Simulation summary

Compound; Case; Theory; Remark; log10 of the reactive uptake coefficient at 300 °C, excluding site blocking by the layer
RuO3* → RuO2* + O* on Ru(0001) precovered with 5.9 I/nm²; 1.02 nm² cell; harmonic transition-state theory on r²SCAN+rVV10//rev-vdW-DF2; "the same calculation in rev-vdW-DF2 missed its lab check on clean surfaces' barriers; the saddle has no imaginary mode on a rigid slab; any barrier to entering the layer is left out"; 0.0